Computed values

intermetallic CoNiRu (Imm2, no. 44), (010) slab, 8.8-Å-thick slab by PET-OMat-S (machine-learned potential) => surface energy per unit area 2.6 J/m²
scandium aluminum nitride Sc3AlN4 (C2/m, no. 12), (010) slab, 7.7-Å-thick slab by DFT-LDA (remark: doubtful: it includes the strain energy of another functional's geometry) => surface energy per unit area 3.0 J/m²
barium iron cobalt arsenide BaFeCoAs2 (I-4m2, no. 119), (100) slab, 7.8-Å-thick slab by MACE-MPA-0 (machine-learned potential) => surface energy per unit area 0.9 J/m²
CoGeIrSi (P21, no. 4), (100) slab, 9.2-Å-thick slab by r2SCAN meta-GGA => surface energy per unit area 1.6 J/m²
AsNbPTa (Imm2, no. 44), (100) slab, 10.0-Å-thick slab by revPBE (remark: doubtful: it includes the strain energy of another functional's geometry) => surface energy per unit area 2.3 J/m²
zinc tin nitride (ZnSnN2) (R3m, no. 160), (11-20) slab, 8.5-Å-thick slab by DFT (PBE) => surface energy per unit area 1.2 J/m²
Ge2Si2TiW (C2, no. 5), (100) slab, 8.3-Å-thick slab by r2SCAN meta-GGA (remark: doubtful: it includes the strain energy of another functional's geometry) => surface energy per unit area 1.6 J/m²
zinc-blende aluminium nitride, (110) slab, 6.2-Å-thick slab by DFT (PBE) (remark: doubtful: it includes the strain energy of another functional's geometry) => surface energy per unit area 2.2 J/m²
SrNiO2 (Cmcm), (001) surface, 5.6 Å film by PET-OMat-S (machine-learned potential) => surface energy per unit area 0.9 J/m²
AsGa2In3P4 (R3m, no. 160), (11-20) slab, 8.2-Å-thick slab by PET-OMAD-S (machine-learned potential) => surface energy per unit area 0.6 J/m²
arsenopyrite-type RuSbTe (P21/c, no. 14), (001) slab, 12.1-Å-thick slab by DFT (PBE) (remark: doubtful: it includes the strain energy of another functional's geometry) => surface energy per unit area 0.9 J/m²
AsCd2Cl (P3m1, no. 156), (11-20) slab, 6.7-Å-thick slab by PET-MAD-S 1.6 (machine-learned potential) => surface energy per unit area 0.3 J/m²
sphalerite-type cadmium(II) telluride, (110) slab, 11.7-Å-thick slab by DFT-LDA (remark: doubtful: it includes the strain energy of another functional's geometry) => surface energy per unit area 0.3 J/m²
AsGaInN (P3m1, no. 156), (11-20) slab, 7.5-Å-thick slab by DFT-LDA (remark: doubtful: it includes the strain energy of another functional's geometry) => surface energy per unit area 0.6 J/m²
rutile VO2 (P42/mnm), (100) surface, 6.8 Å film by PET-OMat-S (machine-learned potential) => surface energy per unit area 1.0 J/m²
TiO (P-62m), (10-10) surface, 15.6 Å film by r2SCAN meta-GGA (remark: doubtful: it includes the strain energy of another functional's geometry) => surface energy per unit area 2.2 J/m²
GeSiZr2 (P21/m, no. 11), (010) slab, 3.9-Å-thick slab by r2SCAN meta-GGA (remark: doubtful: it includes the strain energy of another functional's geometry) => surface energy per unit area 1.8 J/m²
intermetallic CoCu (R-3m, no. 166), (11-20) slab, 7.4-Å-thick slab by DFT (PBEsol) => surface energy per unit area 2.3 J/m²
germanium (Ge) (P63/mmc, no. 194), (0001) slab, 12.4-Å-thick slab by LDA (VWN) (remark: doubtful: it includes the strain energy of another functional's geometry) => surface energy per unit area 0.5 J/m²; vs expt.: Ge (Fd-3m): surface energy = 1.06 J/m² ({111} implied)
PbSSeZn (P63mc, no. 186), (10-10) slab, 10.2-Å-thick slab by PET-MAD-S 1.6 (machine-learned potential) => surface energy per unit area 0.2 J/m²
rhenium cobalt phosphide ReCoP (Pnma, no. 62), (010) slab, 7.6-Å-thick slab by PET-OMat-S (machine-learned potential) => surface energy per unit area 2.2 J/m²
C1b MnPtSb, (110) slab, 4.4-Å-thick slab by PET-OMat-S (machine-learned potential) => surface energy per unit area 1.0 J/m²
titanium vanadium silicide TiVSi4 (Amm2, no. 38), (010) slab, 6.9-Å-thick slab by optB88-vdW (remark: doubtful: it includes the strain energy of another functional's geometry) => surface energy per unit area 1.8 J/m²
RuAl2 (I4/mmm), (100) surface, 6.2 Å film by RPBE (remark: doubtful: it includes the strain energy of another functional's geometry) => surface energy per unit area 2.4 J/m²